Simulation summary

With PBEsol ΔSCF on r2SCAN+rVV10 geometries, we obtain for a surface Rh atom (bonded to 9 Rh, and to N of the adsorbate; 0.2 Å above the adsorbate-free surface's top heavy atom) beside intact adsorbed NMe3 on Rh(111) (clean surface) (coverage 1.01 per nm²) (remark: its lab check passed, but had no case like this) a core-level Rh 3d5/2 binding energy (from the Fermi level, calibrated to one measured line) of 307.08 eV and a core-level Rh 3d5/2 binding-energy shift (relative to the substrate's own line) of -0.14 eV.